Formula	Space group	System	Method	Result
gamma-NOTa	-	uniaxial [010] strain of +1.5%	PBEsol	strain energy E<sub>s</sub> 2.787 meV atom⁻¹; stress along the uniaxial loading direction (positive for tension) 4.614 GPa
rhombohedral MgS<sub>3</sub>Se<sub>2</sub>Zn<sub>4</sub>	R3m, no. 160	uniaxially strained by +2.4% along [1-100], zero transverse strain	PET-MAD-S 1.6 (machine-learned potential)	strain energy E<sub>s</sub> 3.952 meV atom⁻¹; stress along the uniaxial loading direction (positive for tension) 2.451 GPa
tetragonal BaSrTi<sub>2</sub>O<sub>6</sub> (BST50)	P4/mmm, no. 123	ε<sub>biax</sub> = -2% in the (110) plane	rigid-ion Morse (force field)	strain energy E<sub>s</sub> 11.38 meV atom⁻¹; average in-plane normal stress (+ tensile, − compressive) -7.544 GPa
ZrWSn2Se4S4	C2/m	+1.5% biaxial strain in the (100) plane	LDA	strain energy E<sub>s</sub> 2.050 meV atom⁻¹; average in-plane normal stress (+ tensile, − compressive) 0.927 GPa